DFT results

According to PBEsol, the (110) surface of NiCuTe (F-43m) (8.2 Å film) has a surface energy γ of 0.87 J m-2. At the Tersoff (force field) level, the (0001) face of hexagonal BeO (beryllium oxide) (P6<sub>3</sub>/m) (slab thickness = 5.5 Å) shows a surface energy γ of 0.62 J m-2. According to vdW-DF-cx, the neutral lithium vacancy (site 3 of 3) in monoclinic Li<sub>3</sub>LuBr<sub>6</sub> (C2) (30 atoms/cell) has a calculated largest eigenvalue gap in the neighborhood of the Fermi level of 4.376 eV and a calculated energy of the lowest unoccupied state relative to the highest occupied state of 0.000 eV. According to r2SCAN+SOC, monoclinic Hf<sub>3</sub>TiMo<sub>2</sub>C<sub>4</sub>N<sub>2</sub> (C2) (remark: doubtful: it includes the strain energy of another functional's geometry) has a ΔE<sub>f</sub> of -0.99 eV/atom.